First-principles data

formula; symmetry; method; result
YFe4Si; Cmmm; DFT (r2SCAN); "field gradient Vzz (Y) -9.33 ×10²¹ V/m²; field gradient's asymmetry (Y) 0.77; field gradient Vzz (Si) 2.40 ×10²¹ V/m²; field gradient's asymmetry (Si) 0.32"
Hf2Ti4Al3N3; C2/c; DFT (r2SCAN); "field gradient Vzz (Hf) 6.27 ×10²¹ V/m²; field gradient's asymmetry (Hf) 0.08; quadrupole coupling size (Hf) 511 MHz; highest NQR line (Hf) 109 MHz"
Ni₅GaAl₄; P4/mmm; DFT (r2SCAN); "field gradient Vzz (Ga) -1.22 ×10²¹ V/m²; field gradient's asymmetry (Ga) 0.00; quadrupole coupling size (Ga) 5.04 MHz; highest NQR line (Ga) 2.52 MHz"
BaEuCu2S2F2; P4mm; DFT (r2SCAN); "field gradient Vzz (Ba) -5.89 ×10²¹ V/m²; field gradient's asymmetry (Ba) 0.00; quadrupole coupling size (Ba) 33.6 MHz; highest NQR line (Ba) 16.8 MHz; field gradient Vzz (Eu) 2.00 ×10²¹ V/m²; field gradient's asymmetry (Eu) 0.00"
Ni2SbAs3; Pm; DFT (r2SCAN); "field gradient Vzz (Sb) 9.66 ×10²¹ V/m²; field gradient's asymmetry (Sb) 0.92; quadrupole coupling size (Sb) 127 MHz; highest NQR line (Sb) 34.0 MHz"
KBSe2; R-3c; r2SCAN+rVV10; "field gradient Vzz (K) -0.44 ×10²¹ V/m²; field gradient's asymmetry (K) 0.72; quadrupole coupling size (K) 0.636 MHz; highest NQR line (K) 0.344 MHz; field gradient Vzz (B) 2.20 ×10²¹ V/m²; field gradient's asymmetry (B) 0.36"
Cs₂TlIrBr₆; Fm3̄m; r2SCAN+rVV10; "field gradient Vzz (Cs) 0.00 ×10²¹ V/m²; field gradient Vzz (Tl) 0.00 ×10²¹ V/m²; field gradient Vzz (Ir) 0.00 ×10²¹ V/m²; field gradient Vzz (Br) 41.7 ×10²¹ V/m²; field gradient's asymmetry (Br) 0.00; quadrupole coupling size (Br) 311 MHz"
BaSnTe₂; P4/mmm; r2SCAN+rVV10; "field gradient Vzz (Ba) 0.81 ×10²¹ V/m²; field gradient's asymmetry (Ba) 0.00; quadrupole coupling size (Ba) 4.60 MHz; highest NQR line (Ba) 2.30 MHz; field gradient Vzz (Sn) 0.55 ×10²¹ V/m²; field gradient's asymmetry (Sn) 0.00"
PbIn₂PaCl₈; P2/m; r2SCAN+rVV10; "field gradient Vzz (Pb) -23.8 ×10²¹ V/m²; field gradient's asymmetry (Pb) 0.66; field gradient Vzz (In) 7.79 ×10²¹ V/m²; field gradient's asymmetry (In) 0.25; quadrupole coupling size (In) 145 MHz; highest NQR line (In) 24.1 MHz"
NiPdRhS₄; Imma; DFT (r2SCAN); "field gradient Vzz (Ni) -1.74 ×10²¹ V/m²; field gradient's asymmetry (Ni) 0.69; quadrupole coupling size (Ni) 6.80 MHz; highest NQR line (Ni) 3.66 MHz; field gradient Vzz (Rh) -3.11 ×10²¹ V/m²; field gradient's asymmetry (Rh) 0.01"
(C₆H₆O₂)(C₁₀H₂N₄); P1̄; r2SCAN+rVV10; "field gradient Vzz (O) 14.9 ×10²¹ V/m²; field gradient's asymmetry (O) 0.75; quadrupole coupling size (O) 9.21 MHz; highest NQR line (O) 2.54 MHz"
C₁₂H₁₈ClNO₂; P2₁; r2SCAN+rVV10; "field gradient Vzz (N) 2.45 ×10²¹ V/m²; field gradient's asymmetry (N) 0.08; quadrupole coupling size (N) 1.21 MHz; highest NQR line (N) 0.931 MHz; field gradient Vzz (Cl) -3.06 ×10²¹ V/m²; field gradient's asymmetry (Cl) 0.56"